Simulation summary

We ran PBEsol on Al2GaInP2SbAs (space group Cm) (biaxial ε_∥ = -3%, (010) plane) (remark: doubtful: the gap is so narrow that the bands may be inverted) and found that its electron effective mass is 0.31 m_e.

We ran GLLB-SC on C18H24N2O4 (space group P-1) (at 2 GPa) (remark: doubtful) and found that its electron effective mass is 1.26 m_e.

When Zn3LiKO4 (space group Cm) (biaxial ε_∥ = +1%, (001) plane) is calculated with LDA (remark: doubtful: the differences between the cells may be largely numerical noise or rounding), the electron effective mass is 0.29 m_e.

We ran PBEsol on FeNaRb2Br6 (space group Fm-3m) (cell parameters taken from Cs2NaFeBr6) (remark: doubtful) and found that its electron effective mass is 2.22 m_e.

We ran MS1 on SrRaSTe (space group R3m) (cell parameters taken from BaSrSTe) and found that its electron effective mass is 0.42 m_e.

When SnClI (space group Pnma) is calculated with optB88-vdW, the electron effective mass is 0.47 m_e.

When C4Cl3CoO4Pb (space group R3) is calculated with r²SCAN+D3(BJ), the electron effective mass is 2.34 m_e.

We ran TASK on Al2SSeTe (space group P1) (ordered, space group P1, 62% unlike pairs) and found that its electron effective mass is 0.41 m_e.

We ran rVV10 on C2H6Hg (space group P21/c) (shear strain of +1.12% between the [001] and [010] directions) and found that its electron effective mass is 0.79 m_e.

We ran r²SCAN on InScY6N8 (space group P2/m) (-0.8% uniaxial deformation along [100]) and found that its electron effective mass is 0.28 m_e.

When C12H10Cl2HgN2O4 (space group P-1) is calculated with mBJ, the electron effective mass is 5.66 m_e.

When C26H26Br2N2Te3 (space group P-1) is calculated with OFR2 (remark: doubtful: the result may have an error that comes from the set-up or the analysis), the electron effective mass is 1.82 m_e.

When Pb2ZrCaO6 (space group P4mm) is calculated with LDA+U, the electron effective mass is 0.31 m_e.

We ran r²SCAN on AuLaSe2 (space group Pc) and found that its electron effective mass is 0.60 m_e.

We ran r²SCAN on Zn4RhY (space group F-43m) and found that its electron effective mass is 0.75 m_e.

When LiH3NI (space group P21) is calculated with OFR2, the electron effective mass is 0.40 m_e.

When Al2Ga5Sb7 (space group I-4m2) (+2.4% uniaxial deformation along [001]) is calculated with LAK, the electron effective mass is 0.06 m_e.

When α-GeSe (space group Pnma) (+0.75% uniaxial strain along [010]) is calculated with TM, the electron effective mass is 0.26 m_e.

We ran mBJ on wolframite-type MgWO4 (space group P2/c) (+0.75% uniaxial strain along [100]) and found that its electron effective mass is 3.21 m_e.

When Al5Ga2P7 (space group R3m) (-2% uniaxial deformation along [11-20]) is calculated with PBEsol, the electron effective mass is 0.34 m_e.

When ZnSrGeSe4 (space group Ama2) is calculated with GLLB-SC, the electron effective mass is 0.45 m_e.

We ran HSE06 on Al3Sc2BN6 (space group R3) (biaxial ε_∥ = +1%, (0001) plane) and found that its electron effective mass is 1.36 m_e.

When C10H8N2S2 (space group P21/c) (at 1.5 GPa) is calculated with r²SCAN+rVV10, the electron effective mass is 1.25 m_e.

When CH3GeNO (space group Pnma) is calculated with r²SCAN+D3(BJ), the electron effective mass is 1.22 m_e.

When C7H3F2N (space group P21/m) (at 1.5 GPa) is calculated with r²SCAN+D3(BJ), the electron effective mass is 2.12 m_e.

When lithium scandium oxide (space group R-3m) is calculated with mTASK, the electron effective mass is 1.49 m_e.

When InIrZrMg (space group F-43m) is calculated with HSEsol, the electron effective mass is 0.95 m_e.

We ran WC on AlInB2As4 (space group I-42m) (remark: doubtful) and found that its electron effective mass is 0.23 m_e.

When NbHfPbNaO6 (space group F-43m) is calculated with PBEsol (remark: doubtful), the electron effective mass is 0.53 m_e.

When Zn3CaO4 (space group Cm) is calculated with LAK, the electron effective mass is 0.26 m_e.

When C31H19N3 (space group Cc) (at 3 GPa) is calculated with LDA, the electron effective mass is 4.07 m_e.

When GaInCr2O8 (space group P-3m1) is calculated with PBEsol (remark: doubtful), the electron effective mass is 2.58 m_e.